First-principles data

Formula	Space group	System	Method	Average N–Si bond length (3 bonds of the defect N, 64-site supercell, single k-point) [Å]	net μ_spin [Bohr magnetons]
diamond cubic Si	Fd-3m	substitutional N, defect charge 0, point group C3v	DFT (r2SCAN)	1.855	1